{"compound": "pristine Cu(100)", "system": "surface Cu atom (bonded to 8 Cu, and to Si of the adsorbate; level with the adsorbate-free surface's top heavy atom) beside reacted trisilylamine (split into H8NSi3 (on Cu) and H (on Cu)), 0.99 nm⁻² coverage", "method": "r2SCAN ΔSCF on r2SCAN+rVV10 geometries", "remark": "its lab check passed, but had no case like this; other products may be lower", "BE(Cu 2p3/2) relative to the Fermi edge with single-line experimental calibration [eV]": 932.73, "Cu 2p3/2 binding energy shift relative to the substrate peak [eV]": -0.07, "initial-state component of the Cu 2p3/2 binding energy shift with respect to the substrate line [eV]": -0.26, "final-state contribution to the Cu 2p3/2 core-level shift relative to the substrate peak [eV]": 0.19}